| Compound | Case | Theory | Remark | Result |
|---|---|---|---|---|
| InGaZnO4 (amorphous, low density, 5.24 g/cm³) | In atom (bonded to 5 O at 2.06 to 2.27 Å), pristine, quenched model 8 | LAK on r2SCAN geometries | such values missed their lab check, which had only other elements; a learned potential made the glass | quadrupole coupling C_Q of ¹¹⁵In -187 MHz |
| In-Ga-Zn oxide (amorphous, 4:1:1 metal atomic ratio) | In atom (with a share of the trapped electrons; neighbours O at 2.07, 2.11 and 2.16 Å; nearest metal In at 2.69 Å; 4.13 Å from the defect) at interstitial H (charge -1; as a hydroxyl; nearest metals In at 2.4 Å, In at 2.4 Å, In at 2.5 Å, In at 2.9 Å and Ga at 3.0 Å) | LAK on r2SCAN geometries | such values missed their lab check, which had only other elements; a learned potential made the glass; metals trap two of the electrons, and in HSE06 such forms are almost never as stable as charge +1; includes a lasting rearrangement of the glass | quadrupole coupling C_Q of ¹¹⁵In -297 MHz; field-gradient asymmetry η 0.51 |
| amorphous In-Ga-O with In:Ga = 1:1 | In atom (bonded to 5 O at 2.08 to 2.21 Å), pristine, quenched model 3 | HSE06 on r2SCAN geometries | such values missed their lab check, which had only other elements; a learned potential made the glass | quadrupole coupling C_Q of ¹¹⁵In -157 MHz |
| amorphous In-Zn-O with In:Zn = 5:1 | In atom (bonded to 6 O at 2.03 to 2.46 Å), pristine, quenched model 2 | LAK on r2SCAN geometries | such values missed their lab check, which had only other elements; a learned potential made the glass | quadrupole coupling C_Q of ¹¹⁵In -343 MHz |
| amorphous In-Ga-Zn oxide (In:Ga:Zn = 3:1:2) | In atom (bonded to 5 O at 1.99 to 2.24 Å), defect-free, quenched sample 1 | HSE06 on r2SCAN geometries | such values missed their lab check, which had only other elements; a learned potential made the glass | quadrupole coupling C_Q of ¹¹⁵In -286 MHz |
| amorphous In-Ga-Zn oxide (In:Ga:Zn = 3:1:1) | In atom (bonded to 5 O at 2.06 to 2.34 Å), defect-free, quenched sample 4 | r2SCAN | such values missed their lab check, which had only other elements; a learned potential made the glass | quadrupole coupling C_Q of ¹¹⁵In 200 MHz; field-gradient asymmetry η 0.73 |
| amorphous In-Zn oxide (In:Zn = 1:3) | In atom (bonded to 6 O at 2.08 to 2.43 Å), defect-free, quenched sample 3 | r2SCAN | such values missed their lab check, which had only other elements; a learned potential made the glass | quadrupole coupling C_Q of ¹¹⁵In 283 MHz; field-gradient asymmetry η 0.21 |
| amorphous In-Ga-O with In:Ga = 3:1 | In atom (bonded to 6 O; 3.21 Å from the defect) at interstitial H (charge +1; as a hydroxyl; nearest metals In at 2.6 Å, In at 2.6 Å, Ga at 2.8 Å, In at 2.8 Å and In at 3.2 Å) | HSE06 on r2SCAN geometries | such values missed their lab check, which had only other elements; a learned potential made the glass; includes a lasting rearrangement of the glass; the sign means little, as η is near 1 | quadrupole coupling C_Q of ¹¹⁵In 155 MHz |
| In2O3 in the amorphous state | In atom (bonded to 5 O; 3.04 Å from the defect) at an O vacancy (charge 0; the missing O was bonded to 3 In; nearest metals In at 1.5 Å, In at 1.8 Å, In at 3.0 Å, In at 3.6 Å and In at 3.7 Å) | LAK on r2SCAN geometries | such values missed their lab check, which had only other elements; a learned potential made the glass | quadrupole coupling C_Q of ¹¹⁵In -292 MHz |
| In-Ga-Zn oxide (amorphous, 10:1:1 metal atomic ratio) | In atom (bonded to 6 O at 2.07 to 2.58 Å), pristine, quenched model 2 | r2SCAN | such values missed their lab check, which had only other elements; a learned potential made the glass | quadrupole coupling C_Q of ¹¹⁵In 290 MHz; field-gradient asymmetry η 0.62 |